Calculated properties

PbZnTe2, neutral Zn vacancy in a sheet, periodic cell with 36 atoms
functional: DFT-PBEsol
remark: doubtful
net spin magnetisation per cell: 0.318 μB
largest single-site spin moment (m_max): 0.021 μB

TaNb3O10 (P1)
functional: r2SCAN+D3(BJ)
calculated widest gap in the density of states around EF: 2.820 eV
calculated HOMO-LUMO energy gap ΔEHL: 2.820 eV

Au8In (C2/m), neutral H interstitial, 27-atom cell
functional: GAM
N(E) within ~0.4 eV of EF: 0.265 states/eV per atom

MgYSn2(100) (I4/mmm), 9.0 Å slab
functional: DFT-r2SCAN
remark: doubtful
N(E) within ~0.2 eV of EF: 0.660 states/eV per atom

Rb2LiHgF6 (Fm-3m)
functional: DFT (LDA)
isotropic Poisson ratio (VRH): 0.303
longitudinal sound speed in the polycrystalline material: 4.140 km s⁻¹
transverse wave speed cT in a polycrystalline solid: 2.200 km s⁻¹
elastic Debye temperature θD: 302.9 K

BaScP (P4/nmm), (100) surface, 10.5 Å film
functional: PET-MAD-S 1.6 (machine-learned potential)
surface energy σ: 0.8 J/m^2

Ta2Pt4Ni3, (001) slab, with a thickness of about 8 Å, orientation given in the ordered crystal's own axes
functional: DFT-r2SCAN
N(E) within ~0.2 eV of EF: 0.911 states/eV per atom

Sr2FeNiO6 (Fm-3m), neutral Fe vacancy, periodic cell with 40 atoms
functional: DFT-PBEsol
N(E) within ~0.4 eV of EF: 0.637 states/eV per atom
spin polarisation in the vicinity of the Fermi level: -40.35 %
largest single-site spin moment (m_max): 2.410 μB

Au3Ag6In2 (C2/m)
functional: PET-OMAD-S (machine-learned potential)
Hill shear modulus: 28.39 GPa
Young's modulus (Voigt–Reuss–Hill average): 78.46 GPa
isotropic Poisson ratio (VRH): 0.382
longitudinal sound speed in the polycrystalline material: 3.417 km s⁻¹
transverse wave speed cT in a polycrystalline solid: 1.495 km s⁻¹
elastic Debye temperature θD: 193.8 K

K2NaNbSe4(001) (I-42m), 10.9 Å slab
functional: TASK
IP: 5.5 eV

La2NSeF (C2/m)
functional: DFT-HSE06
lattice constant a: 13.64 angstrom
cell length b: 4.069 angstrom
unit-cell parameter c: 9.901 angstrom
density: 5.845 g/cm³
mean nearest-neighbor separation: 2.533 angstrom
angle between the a and c axes of the conventional cell: 126.3 deg

wurtzite cadmium selenide(10-10) (P63mc), 14.9 Å slab
functional: DFT-r2SCAN
EA: 4.5 eV
lab value: CdSe (wurtzite, P63mc): electron affinity = 4.95 eV (300 K)

Zr3Ag3S8 (R-3m), Zr-site Sn, 1-in-6 replacement
functional: DFT-PBEsol
N(E) within ~0.4 eV of EF: 0.252 states/eV per atom

ordered In0.6Al0.4P0.4As0.6 (Imm2), neutral As vacancy (next to 2 Al and 2 In), periodic cell with 30 atoms
functional: DFT-r2SCAN
average outward breathing displacement of the defect's nearest neighbours: -0.171 angstrom
maximum host-atom displacement: 0.954 angstrom

RbTlI2 (R3m), Tl-site Cd, 1-in-7 replacement
functional: r2SCAN+rVV10
ΔE_sub: 1.5 eV

BaSbO2Cl(100) (Cmcm), 8.7 Å slab
functional: DFT-PBEsol
IP: 5.8 eV